glassy InGaZnO$_4$, O atom (bonded to 1 In and 3 Ga; 2.81 Å from the defect) at an O vacancy holding one H (charge +1; as H on metal; the missing O was bonded to 1 In, 1 Ga and 1 Zn; nearest metals Ga at 2.0 Å, In at 2.3 Å, Zn at 2.5 Å, Ga at 2.8 Å and Ga at 3.2 Å); r2SCAN (remark: not checked against measurements; a learned potential made the glass; without the cell's charged background, about 0.2 eV higher per unit of positive charge; with the core hole its sign may differ); O 1s binding energy shift in the initial-state approximation, relative to the O mean in the pristine film 0.27 eV; initial-state ΔBE(O 1s) vs. the same atom without the defect 0.08 eV